First-principles data

compound & symmetry & functional & result \\
\hline
trigonal TiAgGa$_{2}$ & P3m1 & MACE-MPA-0 (machine-learned potential) & min. optical phonon freq. at Γ (imag. as negative) 47.20 cm⁻¹ \\
otavite (CdCO3) & R-3c & PBEsol & C$_{33}$ 101.9 GPa; C$_{44}$ 33.86 GPa; highest phonon frequency at q = 0 for the cell used in the calculation 1389 cm⁻¹; Hill-averaged Poisson ratio 0.350; longitudinal sound velocity v$_{l}$ (polycrystalline) 5.454 km/s; polycrystalline transverse sound velocity 2.620 km/s \\